When Mn6CoNi in P-6m2 (2 + 2 superlattice) is calculated with MEAM (force field), the volume is 12.0 Å³ per atom.